DFT results

With r²SCAN+rVV10, we obtain for Cs2PtSb2 in Cmcm a mh* (∥ c) of 1.0 m_0, a hole effective mass along the a axis of 1.1 m_0 and a b-axis hole effective mass of 6.9 m_0.

Calculations on hexagonal Ba2In6Ga3 in P-62m with r²SCAN yield an EFG tensor eigenvalue Vzz for Ba of 0.96 ×10²¹ V/m², an electric field gradient asymmetry η at the barium nucleus of 0.00, a size of the Ba NMR quadrupolar coupling CQ of 5.48 MHz, a highest NQR transition frequency for Ba of 2.74 MHz, an EFG tensor eigenvalue Vzz for Ga of -0.96 ×10²¹ V/m² and an electric field gradient asymmetry η at the gallium nucleus of 0.77.

With r²SCAN, we obtain for orthorhombic CaPtGa4 in Cmcm an electronic density of states N(EF) with SO coupling of 0.28 per eV per atom.

Calculations on Sr3In2Ge3O12 garnet with r²SCAN with spin–orbit coupling yield a hole-band spin splitting of 0.00 meV, a valence-band spin-splitting coefficient α of 0.00 eV Å, a CB spin splitting of 0.00 meV and a spin-splitting coefficient αCB of 0.00 eV Å.

With r²SCAN, we obtain for orthorhombic InO2H in Pnnm a conduction-band effective mass along b of 0.26 m_0, an electron mass parallel to the a-axis of 0.26 m_0 and an effective mass of electrons along the crystallographic c axis of 0.27 m_0.

With r²SCAN, we obtain for orthorhombic Sm2UN4 in Pbam an effective mass of electrons along the crystallographic c axis of 2.0 m_0, an electron mass parallel to the a-axis of 2.1 m_0 and a conduction-band effective mass along b of 7.4 m_0.

With r²SCAN+U, we obtain for Tl2AgCo3F12 in R-3m a formation energy of -2.05 eV per atom.

With r²SCAN, we obtain for tetragonal Fe2PdPt4Cu in P4mm a plasma energy of 6.23 eV, a Fermi-surface rms average of vF of 5.49 ×10⁵ m/s, a ρ0λ product of 7.88 ×10⁻¹⁶ Ω m², a lowest Drude plasma frequency of 4.36 eV, a maximum plasma frequency of 6.97 eV and a figure of merit ρλ along the optimal transport axis of 6.05 ×10⁻¹⁶ Ω m².

Calculations on monoclinic NaBeInF4 in P2_1/m with HSE06 yield a calculated electronic band gap of 3.88 eV.

Calculations on monoclinic C7H16N8O4S2 in C2 with r²SCAN+rVV10 yield a minimum hydrogen–nitrogen bond distance d_min of 1.01 Å, a minimum carbon–hydrogen bond distance d_min of 1.09 Å, a minimum carbon–oxygen bond distance d_min of 1.25 Å, a minimum carbon–nitrogen bond distance d_min of 1.31 Å and a minimum carbon–sulfur bond distance d_min of 1.68 Å.

Calculations on cubic CaSc2O4 in Fd-3m with r²SCAN shifted to the HSE06 gap yield a photon energy hν at the 10 per micron onset of direct absorption of 6.13 eV, a 589 nm absorption coefficient due to k-conserving transitions of 0.00 per μm and a maximum theoretical PV efficiency for a 0.5-micrometer-thick absorber (direct absorption only) of 0.0 %.

With r²SCAN, we obtain for cubic La2Pt2O7 in Fd-3m an elastic stiffness constant C11 of 273 GPa, an elastic stiffness constant C12 of 151 GPa and an elastic stiffness constant C44 of 92.5 GPa.

Calculations on hexagonal LaYSc6 in P-6m2 with r²SCAN yield a mean atoms-in-molecules (AIM) charge on La of 0.03 e.

With r²SCAN+U, we obtain for rhombohedral CoCmO3 in R-3c a size of the O NMR quadrupolar coupling CQ of 5.67 MHz and a highest NQR transition frequency for O of 1.70 MHz.

With r²SCAN shifted to the HSE06 gap, we obtain for monoclinic Ag2Mn2GeS6 in C2/m a calculated absorption onset relative to the band gap of 0.26 eV, a photon energy hν at the 10 per micron onset of direct absorption of 1.27 eV, a 589 nm absorption coefficient due to k-conserving transitions of 17 per μm and a maximum theoretical PV efficiency for a 0.5-micrometer-thick absorber (direct absorption only) of 22.1 %.

With r²SCAN, we obtain for tetragonal Y5Sc4In4 in I4/m (remark: elastically unstable) a mass density of 5.04 g cm⁻³.